First-principles data

## NbAgS3 (#63)
HSE06 hybrid DFT results
remark: doubtful
calculated band gap: 0.33 eV

## NbRhAl2, (110) film, about 8 Å thick (on the ordered crystal's own axes)
HSE06 hybrid DFT results
calculated band gap: 0.00 eV

## AgRuZrSc (#99), (110) surface, 6.7 Å film
HSE06 hybrid DFT results
calculated band gap: 0.00 eV

## Al2Fe3B2 (#65), (110) surface, 11.4 Å film
HSE06 hybrid DFT results
calculated band gap: 0.00 eV

## IrHf2Si2 (#71)
r2SCAN+SOC results
calculated band gap: 0.00 eV

## trigonal ZrLi2F6, (10-10) surface, 12.9 Å film
HSE06 hybrid DFT results
calculated band gap: 9.06 eV

## CuMgCa (#189), (10-10) surface, 19.5 Å film
HSE06 hybrid DFT results
calculated band gap: 0.00 eV

## Ni4Pt3PdFe4Co4 (#12)
HSE06 hybrid DFT results
calculated band gap: 0.00 eV